Computed values

Task: estimate the r²SCAN result for AgGaSe₂ (I4̄2d) (fixed AgGaS₂ cell).
Answer: mean distance to the nearest neighbour 2.370 Å and mean distance from the Se site to its 4 nearest neighbours 2.416 Å

Q: What does r²SCAN give for Sn₂PbSi (R3m)?
A: The formation energy is 0.2 eV per atom.